optPBE-vdW predicts that Rb<sub>2</sub>AsPS<sub>4</sub> (space group P1, triclinic) has an average volume per atom of 31 Å^3/atom.

DFT-PBEsol gives ordered Sn<sub>0.5</sub>Si<sub>0.5</sub>O<sub>2</sub> (space group Cmmm, orthorhombic) (at 15 GPa) an average volume per atom of 9 Å^3/atom.

WC gives rubidium yttrium hydride (Rb<sub>2</sub>YH<sub>5</sub>) (space group I4mm, tetragonal) an average volume per atom of 31 Å^3/atom.

DFT-HSE06 predicts that strontium copper germanide (SrCuGe<sub>3</sub>) (space group I4mm, tetragonal) has an average volume per atom of 20 Å^3/atom.